DFT results

| crystal | method | remark | result |
|---|---|---|---|
| gallium-doped silicon grown at 900 °C with a dopant concentration of 10^20.35 cm⁻³ | Our DFT code (r²SCAN) | - | common logarithm of the number of holes per cubic centimeter 20.35; log10 of the solubility limit in cm⁻³ 20.09; μ − μ_sat 0.131 eV |
| WSe2, doped with 10^20.52 cm⁻³ Nb, grown at 1075 °C with anion share 0.65 and 10^0 bar of hydrogen, annealed at 1050 °C | VASP (PBEsol) | - | common logarithm of the number of holes per cubic centimeter 20.52; acceptor ionization energy 0.0789 eV; log10 of the solubility limit in cm⁻³ 21.25; μ − μ_sat -0.480 eV |
| 4H-SiC:Al ([Al] = 10^20 cm⁻³, growth temperature 2100 °C, anion share 1) | HSE06 defect energies in mass action | - | common logarithm of the number of holes per cubic centimeter 18.92; μ − μ_sat -0.172 eV |
| Cd- and Te-doped GaSe (N_Cd = 10^18.1 cm⁻³, N_Te = 10^20.7 cm⁻³, T_growth = 900 °C, anion share = 1) | Our DFT code (r²SCAN) | - | common logarithm of the number of holes per cubic centimeter 17.55; log₁₀ of the concentration of compensating charges in cm⁻³ 14.4; μ − μ_sat 0.0207 eV |
| tantalum-doped WS2 with a dopant concentration of 10^20.7 cm⁻³, annealed at 675 °C after growth at 800 °C, an anion share of 1 and a hydrogen partial pressure of 10^−4 bar | VASP (PBEsol with hybrid band edges) | hydrogen from H2 or its compound with the anion, whichever gives it the lower chemical potential | common logarithm of the number of holes per cubic centimeter 20.70; μ − μ_sat 0.505 eV |
| SnS with 10^19.7 sodium dopant atoms per cubic centimetre, synthesized at 300 °C with the anion share set to 1 | Our DFT code (r²SCAN) | - | common logarithm of the number of holes per cubic centimeter 19.74; acceptor ionization energy 0.00141 eV; μ − μ_sat -0.114 eV |
| magnesium-doped GaP with a dopant concentration of 10^16.9 cm⁻³, annealed at 550 °C after growth at 720 °C, an anion share of 0.9 and a hydrogen partial pressure of 10^−1 bar | VASP (PBEsol) | - | common logarithm of the number of holes per cubic centimeter 16.88; acceptor ionization energy 0.0392 eV; μ − μ_sat -0.307 eV |
| GaAs, doped with 10^18.8 cm⁻³ Be, grown at 800 °C with anion share 0.6 | VASP (PBEsol with hybrid band edges) | - | common logarithm of the number of holes per cubic centimeter 18.80; μ − μ_sat -0.580 eV |
| CuI with 10^16.5 sodium dopant atoms per cubic centimetre, synthesized at 250 °C with the anion share set to 0.75 | VASP (PBEsol with hybrid band edges) | - | common logarithm of the number of holes per cubic centimeter 18.82; log₁₀ of the concentration of compensating charges in cm⁻³ 17.1; log10 of the solubility limit in cm⁻³ 16.31; μ − μ_sat 0.0193 eV |
| sodium-doped SnSe with a dopant concentration of 10^19.03 cm⁻³, annealed at 250 °C after growth at 300 °C, an anion share of 1 and a hydrogen partial pressure of 10^−2 bar | Our DFT code (r²SCAN) | - | common logarithm of the number of holes per cubic centimeter 19.43; log10 of the solubility limit in cm⁻³ 19.93; μ − μ_sat -0.184 eV |
| gallium-doped germanium grown at 450 °C with a dopant concentration of 10^20.45 cm⁻³ | HSE (25% exact exchange in Si, 33% in Ge) defect energies in mass action | - | common logarithm of the number of holes per cubic centimeter 20.45 |
| MoSe2, doped with 10^17.5 cm⁻³ As, grown at 1025 °C with anion share 0.7 | Our DFT code (r²SCAN) | - | common logarithm of the number of holes per cubic centimeter 17.25; acceptor ionization energy 0.103 eV; log10 of the solubility limit in cm⁻³ 19.17; μ − μ_sat -0.464 eV |
| phosphorus-doped ZnTe with a dopant concentration of 10^17.05 cm⁻³, annealed at 400 °C after growth at 900 °C, an anion share of 0.4 and a hydrogen partial pressure of 10^0 bar | Our DFT code (r²SCAN) | - | common logarithm of the number of holes per cubic centimeter 18.13; acceptor ionization energy 0.0447 eV; μ − μ_sat -1.17 eV |
| GaAs, doped with 10^19.6 cm⁻³ Zn, grown at 1000 °C with anion share 0.7 and 10^−1 bar of hydrogen, annealed at 475 °C | Our DFT code (r²SCAN) | - | common logarithm of the number of holes per cubic centimeter 19.60; log10 of the solubility limit in cm⁻³ 20.83; μ − μ_sat -0.762 eV |
| zinc-doped GaSb with a dopant concentration of 10^20.03 cm⁻³, annealed at 400 °C after growth at 400 °C, an anion share of 0.85 and a hydrogen partial pressure of 10^−3 bar | HSE (33% exact exchange) defect energies in mass action | - | common logarithm of the number of holes per cubic centimeter 20.03; μ − μ_sat -0.124 eV |
| GaAs, doped with 10^19.89 cm⁻³ Zn, grown at 700 °C with anion share 1 | Our DFT code (r²SCAN) | - | common logarithm of the number of holes per cubic centimeter 19.89; log₁₀ of the concentration of compensating charges in cm⁻³ 17.48; log10 of the solubility limit in cm⁻³ 20.07; μ − μ_sat -0.0797 eV |